Simulation summary

KNaYScTe₄ (P2/m, No. 10) / PBEsol+D3(BJ)-ATM (remark: doubtful) / CBM effective mass 0.48 m_0
Zr₄S₅Se₃ (Pm, No. 6) / OFR2 / CBM effective mass 0.72 m_0
Na₂TlCl₃ (sodium thallium chloride) (Immm, No. 71) / PBEsol / CBM effective mass 0.76 m_0
Sc₂InYN₄ (scandium indium yttrium nitride) (R3̄m, No. 166) / r2SCAN / CBM effective mass 0.42 m_0
Cd₂MgBeS₂Se₂ (Pm, No. 6) / r2SCAN / CBM effective mass 0.21 m_0
In₂SnBr₂I₂ (C2/m, No. 12) / PBEsol / CBM effective mass 0.44 m_0
Cs₃Li₃Sb₂ (cesium lithium antimonide) (R3̄m, No. 166) / WC / CBM effective mass 0.18 m_0
Bi₆S₂Se₂Te₅ (C2/m, No. 12) / rVV10 / CBM effective mass 0.11 m_0
In₂HfO₅ (indium hafnium oxide) (Cmcm, No. 63) / HSE06 / CBM effective mass 0.35 m_0
RhInBr6 (C2) / LDA (remark: doubtful) / CBM effective mass 1.47 m_0
Cd2Zn2SSe3 (P3m1) / LDA / CBM effective mass 0.08 m_0
La₃YO₈ (lanthanum yttrium oxide) (Cm, No. 8) / r²SCAN+D3(BJ) / CBM effective mass 1.40 m_0
Cs₅K₃S₂Se₂ (Cm, No. 8) / r2SCAN / CBM effective mass 0.36 m_0
Mg₂Cd₂Zn₂Te₅Se (Pm, No. 6) / r2SCAN / CBM effective mass 0.14 m_0
Al5P4As (I-4m2) / PBEsol (remark: doubtful) / CBM effective mass 0.32 m_0
Cd2Si3GeO10 (P-1) / PBEsol+D3 / CBM effective mass 0.34 m_0
lithium niobate-type magnesium titanate / PBEsol / CBM effective mass 1.82 m_0
Zn₂GeSeS₃ (Cm, No. 8) / PBEsol+D3 (remark: doubtful) / CBM effective mass 0.27 m_0
NaLi₂Lu₃S₆ (sodium lithium lutetium sulfide) (C2/m, No. 12) / r2SCAN (remark: doubtful) / CBM effective mass 0.47 m_0
Pb₂Mn₂S₃Te (Pm, No. 6) / HISS (remark: not the ground state; doubtful) / CBM effective mass 0.50 m_0
Cs₄Br₃I (Cmmm, No. 65) / PBEsol / CBM effective mass 0.36 m_0
InGaAl3As5 (Imm2) / HSE06 / CBM effective mass 0.11 m_0
Mg₃HfZr₂N₆ (magnesium hafnium zirconium nitride) (C2/m, No. 12) / r2SCAN (remark: doubtful) / CBM effective mass 0.37 m_0
LaBiO₂I₂ (P4mm, No. 99) / r²SCAN+D3(BJ) / CBM effective mass 0.26 m_0
NaScIn2Cl6 (R3) / rev-vdW-DF2 (remark: doubtful) / CBM effective mass 2.94 m_0
Cs2AgPBr6 (Fm-3m) / LDA / CBM effective mass 0.23 m_0
Al₂S₂Se (I4₁md, No. 109) / HSE06 / CBM effective mass 0.39 m_0
MgZn₇S₂O₆ (P3m1, No. 156) / r2SCAN / CBM effective mass 0.22 m_0
AlVO4 (Cmcm) / LDA (remark: doubtful) / CBM effective mass 2.19 m_0
Zn₄SSeTe₂ (P3m1, No. 156) / PBEsol / CBM effective mass 0.10 m_0
Cs3AgMoWO8 (P3m1) / AM05 / CBM effective mass 3.51 m_0
Ag2HfI6 (R-3) / TASK (remark: doubtful) / CBM effective mass 1.08 m_0